First-principles data

* a-WO3 (4.1 OH/nm², model of W native oxide) vs. a-SiO2 (4.1 OH/nm²), initial uptake of bis(acetylacetonato)dicarbonylruthenium with no inhibitor, precursor partial pressure 10 Pa: transition-state theory on r2SCAN+rVV10 (no better than guessing on published processes) (remark: this method missed its lab check on sticking probabilities; first steps on ideal surfaces, not a film's selectivity; one patch of a glass that a learned potential made; the limits are for a further step that takes 1 s or no time; the slab has a lower form; this approach missed its lab check on selectivity; uptake on SiO2 is rough; uptake on oxidised W may be too high) lower bound on log₁₀(r_W,ox/r_SiO2) for oxidized W at 150 °C 2.0, upper bound on log10(rox-W/r_SiO2) at 150 °C 7.0